(0001) face of wurtzite-structure ZnO after hydroxylation, carrying 5.6 OH bridges per nm², surface Zn atom (bonded to 3 O, and to F of the adsorbate; 1.4 Å below the adsorbate-free surface's top heavy atom) beside intact adsorbed MoF6, at a coverage of 0.92/nm²
functional: r2SCAN on r2SCAN+rVV10 geometries
remark: the slab has an unscreened polarization field; partly dissociated, with a bond stretched by over 18%; a bond of the surface opens
Bader atomic charge q(Zn) in the electronic ground state: 1.35 e
Bader charge of Zn with the core hole (hole charge included): 1.97 e

zinc-blende ZnS, Ge substituting for Zn, charge +2, atom: Zn with 4 S at 2.30 to 2.46 Å, 3.9 Å from the defect
functional: r2SCAN meta-GGA
ground-state q_Bader(Zn): 0.95 e
change in Zn Bader charge relative to the perfect crystal: 0.00 e